Computed values

With rev-vdW-DF2 with HSE06 band edges, we obtain for Cu on Ga's site in Ga7AlAs8 [F-43m] (an ordered alloy, on the 4a site with 4 As neighbours at a mean 2.46 Å, with the pure elements as reservoirs) (remark: not checked against measurements) a formation energy for EF in the middle of the band gap of 1.39 eV and a favored charge state for the Fermi level at the gap center of -2 e.
Calculations on Ru on Zn's site in MgZnSe2 [P-4m2] (an ordered alloy) with DD-RSH-CAM yield a highest thermodynamically stable charge state of 2 e and a lowest stable charge state of -1 e.
Calculations on the product complex of the gas-phase ligand exchange W(CH3)2F4 + Al(CH3)3 → W(CH3)3F3 + Al(CH3)2F (singlet) with PBE0-D3(BJ)//ωB97X-D3(BJ) (remark: not checked against measurements) yield an enthalpy change from the free reactants at 298 K of -157.2 kJ/mol.
Calculations on the reaction Al(CH3CH(CH2)CH3)(Cp)* → Al(CH3CH(CH2)CH3)* + (Cp)* on Al/Cu-terminated η2-CuAl(001) (axes b < c < a) with rev-vdW-DF2 (remark: this method missed its lab check) yield a forward activation barrier from the adsorbed reactant of 0.04 eV.
Calculations on the product complex of the gas-phase abstraction MoH2(EtCp)2 + H → MoH(EtCp)2 + H2 (doublet) with ωB97M-V//ωB97X-D3(BJ) (remark: not checked against measurements) yield an enthalpy change from the free reactants at 298 K of -156.9 kJ/mol.
With r2SCAN molecular dynamics, we obtain for a recoiling Ga atom in GaSb [F-43m] (bonded to 4 Sb, 144-atom cell at 0 K, kicked along [-1 1 0.2], 43° from pointing at a bonded neighbour, on a line that passes 0.6 Å from the Ga atom 4.3 Å ahead, one trajectory after a recoil of 7.57 eV) a time to peak potential energy of 222.9 fs, a PKA displacement at the potential energy maximum of 4.18 angstrom, a Ga–Ga distance of closest approach in the simulation cell of 2.61 angstrom, a closest approach between any gallium atom and any antimony atom in the cell of 2.15 angstrom and a Sb–Sb distance of closest approach in the simulation cell of 3.12 angstrom.
Calculations on CO adsorbed on Rh(211) precovered with 5.6 C per nm² (1.07 nm² cell) with RPBE//rev-vdW-DF2 (remark: the same calculation in rev-vdW-DF2 missed its lab check on clean surfaces; the surface itself rearranges; the layer has a lower arrangement that the search missed) yield a surface binding energy of the adsorbate, Eb (negative if bound) of -1.76 eV and a shift in adsorption energy vs. the clean surface (positive if weaker) of 0.00 eV.
With TASK, we obtain for interstitial H near the interface of SiO2 on Si(001) (0.4 Å into the amorphous SiO2 from interface 1, bonded to 1 O at charge +1, bonded to 1 Si at charge -1) (remark: one site in one model; its rebonding leaves an atom further out short of a bond; the same calculation in HSE06 missed its lab check) a spacing of the (q/q−1) and (q+1/q) charge transition levels, U_eff = ε(q/q−1) − ε(q+1/q), at q = 0 of 0.08 eV.